DFT results

r2SCAN with HSE06 band edges gives an As atom occupying a Si lattice site in sinoite (Si2ON2) (in the growth that favours it most, with chemical potentials relative to the elements of 0 eV for As and -1.69 eV for Si) (remark: an unsure finite-size correction; not checked against measurements) a formation energy with Fermi level at valence band top (charge -3) of 19.59 eV and a formation energy with Fermi level at valence band top (charge -4) of 26.10 eV.

harmonic transition-state theory on optB88-vdW//rev-vdW-DF2 predicts that the reaction PF3* → PF2* + F* on Rh(111) (remark: the same calculation in rev-vdW-DF2 missed its lab check on barriers) has a log10 of the forward rate constant in s⁻¹ (200 °C) of 2.2, a log10 of the forward rate constant in s⁻¹ (300 °C) of 4.1, a log10 of the forward rate constant in s⁻¹ (400 °C) of 5.4, a log10 of the backward rate constant in s⁻¹ (300 °C, per site at unit coverages) of 7.6 and a log10 of the reaction probability per collision from the gas (300 °C) of 0.0.

HSE06 on r2SCAN+rVV10 geometries gives the (100)-oriented 180° domain wall in tetragonal KNbO3 (at -3% biaxial strain across the polar axis) (remark: not checked against measurements) a wall energy of 38.7 mJ/m².

r2SCAN predicts that O solutes at the symmetric Σ3 (111)[1-10] tilt boundary in bcc W (interstitial, 5.75 solute atoms per nm²) has a shortest O-W distance of 2.12 Å, a Bader charge of the O solute of -1.29 e and an expansion normal to the boundary, relative to the clean one of 0.11 Å.

LDA gives anatase-phase TiO2 with 2 Ga substituted for Ti and 2 Li inserted interstitially in a cell of 8 formula units (lowest arrangement found, stress-free, space group P-1) (remark: not checked against measurements) a calculated band gap of 2.07 eV.

HSE06 on r2SCAN geometries gives an O atom (bonded to 3 In and 1 Ga; 3.10 Å from the defect) at an O vacancy holding one H (charge +1; as H on metal; the missing O was bonded to 1 In, 1 Ga and 1 Zn; nearest metals In at 2.0 Å, Zn at 2.0 Å, Ga at 3.4 Å, In at 3.6 Å and Zn at 4.1 Å) in amorphous InGaZnO4 of low density (4.75 g/cm³) (remark: such values missed their lab check; a learned potential made the glass) a quadrupole coupling C_Q of ¹⁷O of -3.99 MHz.

rev-vdW-DF2 predicts that Ru on Mo's site beside a vacancy of S in free-standing monolayer 2H-MoS2 (remark: not checked against measurements) has a binding energy (positive if they attract) (between neutral defects) of 1.54 eV.

B3LYP-D4/C-PCM with no outer waters predicts that [Mo(OH)2(H2O)4]⁺ dissolved in water (octahedral, quartet) has a bond length from Mo to hydroxide of 2.020 Å, a shortest bond length from Mo to water of 2.185 Å and a longest bond length from Mo to water of 2.241 Å.

r2SCAN gives vacancy-mediated Na diffusion in hexagonal WC (P-6m2) (on W's site, paired with a vacancy of W) a Bader charge of Na (in the lowest state) of 0.79 e, a magnetic moment of Na (in the lowest state) of 0.0 μB, a relaxation volume (in the lowest state) of 2.6 Å³, a shortest Na-C distance (in the lowest state) of 2.32 Å and a shortest Na-W distance (in the lowest state) of 2.95 Å.

scalar-relativistic PBE0 gives a neutral Sc atom interacting with a neutral Pb atom in vacuum (lowest electronic state found, classical scattering by the repulsive part of the potential, by centre-of-mass energy) (remark: not checked against measurements) a momentum-transfer cross section (at 100 eV) of 5.00 Å², a momentum-transfer cross section (at 300 eV) of 3.03 Å², a momentum-transfer cross section (at 1000 eV) of 1.63 Å² and a momentum-transfer cross section (at 3000 eV) of 0.855 Å².

transition-state theory with Eckart tunneling on r2SCAN-D4//ωB97X-D3(BJ) gives the gas-phase ligand exchange Ru(C2H5)Cp(CO)2 + SiH2Cl2 → RuHCp(CO)2 + SiHCl2CH2CH3 (remark: not checked against measurements; part of the path wasn't followed, so the barrier may be higher) a log10 of the rate constant in cm³ molecule⁻¹ s⁻¹ (100 °C, high-pressure limit) of -40.0, a log10 of the rate constant in cm³ molecule⁻¹ s⁻¹ (200 °C, high-pressure limit) of -34.9, a log10 of the rate constant in cm³ molecule⁻¹ s⁻¹ (300 °C, high-pressure limit) of -31.5 and a log10 of the rate constant in cm³ molecule⁻¹ s⁻¹ (400 °C, high-pressure limit) of -29.1.

r2SCAN predicts that an In atom (with a share of the trapped electrons; neighbours O at 2.16, 2.18 and 2.22 Å; nearest metal In at 2.90 Å; 2.62 Å from the defect) at interstitial H (charge -1; as a hydroxyl; nearest metals In at 2.4 Å, In at 2.5 Å, In at 2.5 Å, In at 2.6 Å and In at 3.1 Å) in amorphous In-Ga-Zn-O (In:Ga:Zn = 10:1:1) (remark: not checked against measurements; a learned potential made the glass; it may ionize in a larger cell; metals trap two of the electrons, and in HSE06 such forms are almost never as stable as charge +1; includes a lasting rearrangement of the glass; without the cell's charged background, about 0.2 eV higher per unit of positive charge; with the core hole its sign may differ) has an initial-state In 1s binding-energy shift (relative to its element's mean in the defect-free film) of 0.64 eV and an initial-state In 1s binding-energy shift (relative to the same atom without the defect) of 0.46 eV.

r2SCAN predicts that a B interstitial defect in zinc-blende SiGe (F-43m) (an ordered alloy, charge -1, Cs symmetry, local vibrational mode: the 2nd highest of 5 found about its light atoms) (remark: the defect has a further local mode, which wasn't calculated; may depend on the cell's size and k-points) has a harmonic wavenumber of 662 cm-1 and a harmonic wavenumber (¹⁰B in place of ¹¹B at the defect's B) of 688 cm-1.

rev-vdW-DF2 predicts that the band of the Si-O stretch of O bonded to Hf and Si (mixed with the bend of OH bonded to Hf and Si; motion of the slab's own bonds; the lower in wavenumber of 2 such; one mode per cell) at the reacting site before the step O-H* + (O)2HfCl2* → (O)3HfCl* + HCl (earlier: HfCl4 binds at O-H and loses Cl as HCl, then the grafted group loses Cl as HCl to another O-H) on amorphous SiO2 surface with 4.1 OH groups per nm² (1.5 nm² cell) (remark: not checked against measurements; one small patch, and a learned potential made the glass) has an infrared intensity (per cell, field normal to the surface) of 12 km/mol.

HSE06 on r2SCAN geometries gives substitutional F on the C site at the Si core of the basal 90° Shockley partial dislocation in hexagonal SiC (P63mc) (4H polytype, Burgers vector 1/3⟨1-100⟩, line along ⟨11-20⟩, glide plane (0001), core structure: glide set, with the double-period reconstruction, one defect per 12.3 Å of line) (remark: not checked against measurements) a transition level above the bulk valence band (0/-1, in the bulk) of 3.02 eV.

RPBE predicts that S segregant at the coincidence interface between Mo(110) and β-Si3N4(0001) (one solute atom per 1.05 nm², matched at 15:2 surface cells, rotated by 19.5°, Si3N4 strained by 3.6% and 1.5%) (remark: not checked against measurements; an idealized interface, with no sites tried inside the Si3N4) has a segregation energy from a substitutional site in bulk Mo (negative if bound) (most stable site) of -2.39 eV.

r2SCAN on r2SCAN+rVV10 geometries gives intact adsorbed pyridine on monoclinic ZrO2(-111) hydroxylated to 4.5 bridged OH groups/nm² (coverage 0.75 per nm²) a shift of the vacuum level by the adsorbate (relative to the adsorbate-free surface) of -0.75 eV.

ωB97X-D3(BJ) predicts that gaseous TaF4Cl⁺ (doublet, cation of: chlorotetrafluorotantalum) has a zero-point energy of 0.275 eV, a lowest harmonic wavenumber of 37 cm-1 and a highest harmonic wavenumber of 792 cm-1.

a collision-limit estimate on r2SCAN-D4//PBE0-D3(BJ) gives the gas-phase reaction Pt(PMe3)2 → Pt(PMe3) + PMe3 (remark: not checked against measurements) a log10 of an upper bound on the high-pressure rate constant in s⁻¹ (200 °C) of -5.8, a log10 of an upper bound on the high-pressure rate constant in s⁻¹ (300 °C) of -1.5 and a log10 of an upper bound on the high-pressure rate constant in s⁻¹ (400 °C) of 1.5.

r2SCAN predicts that a Pt interstitial defect in α-Ge (in the lowest form on its migration path) (remark: this method missed its lab check) has an isotropic principal value of the elastic dipole (positive if it expands the crystal) (charge 0) of 7.9 eV.

rev-vdW-DF2 predicts that AlBr adsorbed on Mo(321) (remark: some starts fell apart, so it may be short-lived) has a shortest bond from adsorbate Al to surface Mo of 2.58 Å, a shortest bond from adsorbate Br to surface Mo of 2.73 Å and a Al-Br bond length within the adsorbate of 2.60 Å.

r2SCAN predicts that the hcp Ru(0001) / B20 PdAl(001) junction (listed from the bottom up, matched at 15:4 surface cells, strained by up to 1%, each crystal's close-packed rows turned from the last one's by 7°) (remark: an idealized interface) has a net Bader charge per area of the lower Ru of -4.2 e/nm² and a net Bader charge per area of the upper PdAl of 4.2 e/nm².

PBEsol on HSE06 geometries gives a H interstitial defect in monoclinic HfZrO4 (Pc) (polar orthorhombic phase, Hf and Zr in alternate (001) planes, charge 0, spin 1/2, about C1 symmetry, nucleus: H with 1 O at 1.01 Å, 2 Hf at 2.41 to 2.43 Å and 1 Zr at 2.56 Å, part of the defect, 2.56 Å from the atom with the most spin) (remark: this charge is never the stable one) an isotropic ¹H hyperfine coupling a of 28.9 MHz, an axial ¹H hyperfine coupling b (A∥ = a + 2b) of 14.7 MHz and a net spin on the atom (in its Voronoi cell) of 0.185 electrons.

DD-PBE0 on r2SCAN geometries predicts that an extra Cu atom in amorphous WO3 (charge +2, mean over cells) (remark: not checked against measurements; a learned potential made the glass; a lower path may be missing) has a barrier to migrate 10 Å from its lowest site of 2.19 eV.

a collision-limit estimate on PBE0-D3(BJ) gives the gas-phase reaction Co(CO)2(NO)(py) → Co(CO)(NO)(py) + CO (py: pyridine) (remark: not checked against measurements; the functionals disagree widely) a log10 of an upper bound on the high-pressure rate constant in s⁻¹ (200 °C) of 4.4, a log10 of an upper bound on the high-pressure rate constant in s⁻¹ (300 °C) of 6.8 and a log10 of an upper bound on the high-pressure rate constant in s⁻¹ (400 °C) of 8.5.

rev-vdW-DF2 predicts that the reaction Ir(EtCp)* → Ir* + (EtCp)* on Si-terminated IrSi(011) (axes b < a < c) (remark: this method puts whole depositions too far uphill) has a reaction energy (each species adsorbed separately) of 1.34 eV.

rev-vdW-DF2 gives SiBrCl3* on Si-terminated HfSi(210) (cell axes b < c < a) a shortest bond from adsorbate Br to surface Hf of 2.88 Å, a longest Cl-Si bond length within the adsorbate of 2.04 Å and a Si-Br bond length within the adsorbate of 2.27 Å.

r2SCAN predicts that Mo on Ta's site in Ta2C (P-3m1) (rich limits set by the pure elements or spontaneous vacancies, ignoring other compounds) (remark: not checked against measurements) has a solution energy (Ta-rich, Mo from bulk Mo) of 0.96 eV and a solution energy (C-rich, Mo from bulk Mo) of -0.14 eV.

ωB97M-V without VV10//ωB97X-D3(BJ) gives gaseous SiMe(OMe)2 (name: dimethoxo(methyl)silicon) (remark: not checked against measurements) a mean static electronic polarizability of 11.7 Å³.

PBEsol ΔSCF on r2SCAN geometries predicts that Si on C's site next to a vacancy of C in C (Fd-3m) (charge -2, atom: C with 3 C at 1.51 to 1.55 Å and 1 Si at 1.96 Å, 2.0 Å from the defect) (remark: such values missed their lab check) has a core-level C 1s binding-energy shift (relative to the perfect crystal) of -3.38 eV.

transition-state theory on rev-vdW-DF2//r2SCAN+rVV10 gives the etch step (*Si)2(*SiCl)SiCl + CF2(g) → (*Si)(*SiCl)SiCl-CF2-*Si (CF2 inserting into the Si-Si back bond) on Si(100)-(2×1):Cl with one Cl per dimer atom (1.18 nm² cell) (remark: r2SCAN+rVV10 missed its lab check on barriers) a log10 of the rate of crossing the barrier in s⁻¹ (from the gas at 1 Torr, per free site, 25 °C) of -3.8, a log10 of the rate of crossing the barrier in s⁻¹ (from the gas at 1 Torr, per free site, 250 °C) of -2.0, a log10 of the rate of crossing the barrier in s⁻¹ (from the gas at 1 Torr, per free site, 600 °C) of -0.8 and a log10 of the rate constant of crossing the barrier in s⁻¹ (from the adsorbed state, 25 °C) of 4.5.

HSE06 predicts that a-SiO2/a-InGaZnO4 interface with a nearby oxygen vacancy (3.3 Å into the amorphous InGaZnO4 from interface 1, total charge +1, reaction: H in the O vacancy → the vacancy + H on a nearby anion) (remark: one path at one site in one model; the reactants have a lower arrangement; not checked against measurements) has a forward barrier of 1.25 eV and a reaction energy (final less initial state) of -0.25 eV.